{"compound": "BaPdGeSi2", "space_group": "I4mm", "method": "MACE-MPA-0 (machine-learned potential)", "ΔE_f [eV atom⁻¹]": -0.51}
{"compound": "Cs2BeO2(010)", "space_group": "C2/m", "system": "d_slab = 11.7 Å", "method": "r²SCAN", "surface energy σ [J m⁻²]": 0.19}
{"compound": "BiNbO4", "space_group": "Cmc21", "system": "(110) surface, 3.8 Å film", "method": "MS2", "remark": "doubtful: it includes the strain energy of another functional's geometry", "surface energy σ [J m⁻²]": 0.40}
{"compound": "RuFeIrSi", "space_group": "F-43m", "system": "Au substituting for Ru, 25% Au", "method": "WC", "electronic density of states near the Fermi level (within about 0.4 eV) [states/eV per atom]": 0.869, "spin polarisation near the Fermi level [%]": -57.56, "net spin magnetic moment per cell [μB]": 14.68, "largest on-site spin moment [μB]": 2.864}
{"compound": "CaLa5Au6", "space_group": "C2/m", "system": "neutral Ca interstitial, 24-atom cell", "method": "AM05", "electronic density of states near the Fermi level (within about 0.4 eV) [states/eV per atom]": 0.824}
{"compound": "Ba2LaRh(100)", "space_group": "P4/nmm", "system": "d_slab = 6.1 Å", "method": "vdW-DF-cx", "calculated band gap E_g [eV]": 0.00}
{"compound": "ordered SrGa0.5Al3.5", "space_group": "P-4m2", "system": "Ge on the Ga site (GeGa), sublattice concentration 1/4", "method": "BEEF-vdW", "electronic density of states near the Fermi level (within about 0.4 eV) [states/eV per atom]": 0.270}
{"compound": "CoCuSn4(11-20)", "space_group": "R-3m", "system": "d_slab = 8.8 Å", "method": "SOGGA", "remark": "doubtful: it includes the strain energy of another functional's geometry", "surface energy σ [J m⁻²]": 0.86}
{"compound": "V3Mo2Rh", "space_group": "P4/mmm", "system": "neutral vanadium vacancy defect (Va_V) (next to 4 Mo, 4 Rh and 6 V), calculated in a cell of 24 atoms", "method": "r²SCAN", "mean outward relaxation of the nearest neighbours around the defect [Å]": -0.020, "maximum displacement of a host atom from its unrelaxed position [Å]": 0.095}
{"compound": "YPdZn", "space_group": "P-62m", "method": "HSE", "remark": "doubtful: it includes the strain energy of another functional's geometry", "ΔE_f [eV atom⁻¹]": -0.84}
{"compound": "Ta2MoAlN2", "space_group": "P2_1/m", "system": "neutral Al-on-Ta antisite defect (AlTa) (site 2 of 2), relative to the pure elements, supercell of 24 atoms", "method": "PET-OMat-S (machine-learned potential)", "defect formation energy [eV]": 0.58}
{"compound": "CaAu6Zn6", "space_group": "C2/m", "system": "neutral Zn vacancy defect (VZn) (site 1 of 2), relative to the pure elements, supercell of 26 atoms", "method": "GGA-PBEsol", "defect formation energy [eV]": 0.98}
{"compound": "SrMg4(110)", "space_group": "I4/m", "system": "d_slab = 5.1 Å", "method": "r²SCAN", "electronic density of states near the Fermi level (within about 0.2 eV) [states/eV per atom]": 0.570}
{"compound": "CaZnGe(10-10)", "space_group": "P-62m", "system": "d_slab = 11.9 Å", "method": "r²SCAN", "work function φ [eV]": 2.69}
{"compound": "Ca4Cu2S3O3", "space_group": "C2", "method": "GGA-PBEsol", "remark": "doubtful: the gap is so narrow that the bands may be crossed or inverted", "calculated band gap E_g [eV]": 0.04}
{"compound": "ordered Ba0.5Ca0.5Te2(100)", "space_group": "P4/nbm", "system": "d_slab = 13.8 Å", "method": "r2SCAN+D3(BJ)-ATM", "conduction band minimum below the vacuum level [eV]": 3.60}
{"compound": "Pb2CN2Cl2", "space_group": "C2/m", "method": "SG4", "volume per atom [Å^3/atom]": 20.9}
{"compound": "Nb2MoGa2(100)", "space_group": "P4/mbm", "system": "d_slab = 13.5 Å", "method": "optB88-vdW", "remark": "doubtful: it includes the strain energy of another functional's geometry", "surface energy σ [J m⁻²]": 2.33}
{"compound": "Zr6VGa2(10-10)", "space_group": "P-62m", "system": "d_slab = 6.5 Å", "method": "HSE", "electronic density of states near the Fermi level (within about 0.2 eV) [states/eV per atom]": 1.072}
{"compound": "ordered Ga0.5Al0.5N(100)", "space_group": "Pca2_1", "system": "d_slab = 5.4 Å", "method": "r²SCAN", "surface energy σ [J m⁻²]": 1.99}
{"compound": "Mg3Y2Co2", "space_group": "Cmmm", "system": "(100) surface, 9.3 Å film", "method": "HSE", "remark": "doubtful: it includes the strain energy of another functional's geometry", "surface energy σ [J m⁻²]": 1.17}
{"compound": "CaIrGaSn", "space_group": "Cmc21", "system": "Bi substituting for Sn, 1 in 8", "method": "MS-PBEl", "electronic density of states near the Fermi level (within about 0.4 eV) [states/eV per atom]": 0.429}
{"compound": "Y2ScZr3N6", "space_group": "C2/m", "method": "r²SCAN", "electronic density of states near the Fermi level (within about 0.4 eV) [states/eV per atom]": 0.223}
{"compound": "Ir2CoAl4", "space_group": "R-3m", "system": "(0001) surface, 19.9 Å film", "method": "HSE", "calculated band gap E_g [eV]": 0.00}
{"compound": "Sc8Se6Te3S3", "space_group": "P2/m", "method": "r2SCAN+D3(BJ)", "volume per atom [Å^3/atom]": 25.1}
{"compound": "Sc2SiS", "space_group": "Cmcm", "method": "r²SCAN", "electronic density of states near the Fermi level (within about 0.4 eV) [states/eV per atom]": 0.482}
{"compound": "NbNi3", "space_group": "R-3m", "system": "(0001) surface, 19.2 Å film", "method": "r²SCAN", "average nearest-neighbor distance [Å]": 2.511, "vertical distance between the film's topmost and bottommost nuclei [Å]": 17.19, "separation of the closest pair of atoms [Å]": 2.474}
{"compound": "ZrBi(110)", "space_group": "P4/nmm", "system": "d_slab = 11.2 Å", "method": "r²SCAN", "surface energy σ [J m⁻²]": 0.64}
{"compound": "Nb14WRh", "space_group": "Cmmm", "system": "neutral interstitial He atom (He_i), relative to the pure elements, supercell of 32 atoms", "method": "PET-OMat-S (machine-learned potential)", "defect formation energy [eV]": 2.52}
{"compound": "Ge4SSe2Te", "space_group": "Pm", "system": "two-dimensional crystal, 3 ML", "method": "r2SCAN+rVV10+SOC", "remark": "doubtful", "valence band maximum below the vacuum level [eV]": 4.61}
{"compound": "Ta6NbN7", "space_group": "Amm2", "system": "neutral interstitial N (N_i), calculated in a cell of 28 atoms", "method": "vdW-DF3-opt2", "electronic density of states near the Fermi level (within about 0.4 eV) [states/eV per atom]": 0.167}
{"compound": "TiAgAl2(100)", "space_group": "I-4m2", "system": "d_slab = 9.7 Å", "method": "PBEsol+SOC", "electronic density of states near the Fermi level (within about 0.2 eV) [states/eV per atom]": 0.969}